Simulation summary

the reaction NiCp(NO)* → Ni(Cp)* + NO* on Al/Ni-terminated NiAl(110) precovered with 3.0 (Cp) per nm², 1.64 nm² cell by RPBE//rev-vdW-DF2 (remark: any barrier to entering the layer is left out) → energy of the transition state relative to the gas-phase reactant 1.29 eV
a-In–Ga–Zn–O with cation ratio In:Ga:Zn = 1:2:1, Zn atom (with a share of the trapped electrons; neighbours O at 1.91, 2.16 and 2.23 Å; nearest metal Ga at 2.35 Å; 2.37 Å from the defect) at interstitial H (charge -1; as a hydroxyl; nearest metals Ga at 2.2 Å, Zn at 2.4 Å, Zn at 2.5 Å, Ga at 2.5 Å and Zn at 2.6 Å) by r²SCAN ΔSCF (remark: not checked against measurements; a learned potential made the glass; metals trap two of the electrons, and in HSE06 such forms are almost never as stable as charge +1; includes a lasting rearrangement of the glass; without the cell's charged background, about 0.2 eV higher per unit of positive charge) → core-level Zn 2p binding-energy shift (relative to its element's mean in the defect-free film) -0.33 eV
CH2CC(O)O* + O* → CHCC(O)O* + OH* step on the (100) surface of Ir by optB88-vdW//rev-vdW-DF2 (remark: not checked against measurements) → reaction energy (each species adsorbed separately) -0.15 eV
platinum (Pt) (space group Fm-3m), F interstitial at the 60° 1/2⟨110⟩ dislocation, b = 1/2⟨110⟩, line direction ⟨110⟩, slip plane (111), defect spacing of 8.3 Å along the line by PBEsol (remark: the same calculation in r2SCAN missed its lab check in other metals) → binding energy to the dislocation (positive if they attract) 2.67 eV
cobalt monosilicide (CoSi) (space group P213), free-standing (100) slab, 1.1 nm thick,, 20 atomic planes, top and bottom both Co/Si-terminated, each 0.87 Å from the next Co/Si layer inward as cut, ordered overlayer of 5.2 Cl adatoms per nm² on the upper surface by RPBE on rescaled r²SCAN geometries (remark: this method missed its lab check on elements' work functions) → work function (mean of the top and bottom faces) 4.88 eV
β-Si3N4(0001) with 6.0 NH2 and 6.0 NH per nm², reaction Si-N-H* + AlCl3 → Si-N-AlCl2* + HCl (next cycle's ligand exchange; following N-H* + SiCl4 → N-SiCl3* + HCl and then N-SiCl3* + NH3 → N-SiCl2(NH2)* + HCl and then N-SiCl2(NH2)* + NH3 → N-SiCl(NH2)2* + HCl and then N-SiCl(NH2)2* + NH3 → N-Si(NH2)3* + HCl; the grafted Si is bonded to one NH of the surface), 1.50 nm² cell by r²SCAN+rVV10 (remark: charges from the smooth valence density) → Bader charge of the reacting H atom at the transition state 0.50 e, Bader charge of the reacting Al atom at the transition state 2.41 e, Bader charge of the reacting Cl atom at the transition state -0.75 e
copper monoiodide (CuI) (space group F-43m), under [100] uniaxial tensile stress by r2SCAN → transverse strain (along [010], at 15% tensile strain) -5.2 %, transverse strain (along [010], at 17.5% tensile strain) -5.8 %, transverse strain (along [010], at 20% tensile strain) -6.4 %, transverse strain (along [010], at 22.5% tensile strain) -7.0 %, transverse strain (along [010], at 25% tensile strain) -7.5 %, transverse strain (along [010], at 27.5% tensile strain) -8.0 %
ruthenium monosilicide (RuSi) (space group Pm-3m), Os diffusion by exchange with a vacancy, substitutional on the Ru site, paired with a Ru vacancy, chemical potentials limited by the elemental phases or spontaneous vacancy formation, competing compounds neglected by PBEsol on r²SCAN geometries (remark: the same calculation in r2SCAN missed its lab check; sensitive to the numerical settings; diffusion in real samples may be far faster) → activation energy of diffusion with equilibrium vacancies (Ru-rich) 6.06 eV, activation energy of diffusion with equilibrium vacancies (Si-rich) 5.14 eV